First-principles data

compound & space group & theory & computed band gap [eV] \\
\hline
Ca2MnNbO6 & P21/m & r²SCAN+U & 1.0 \\
C8H10ClN3O2 & P-1 & r²SCAN+rVV10 & 3.0 \\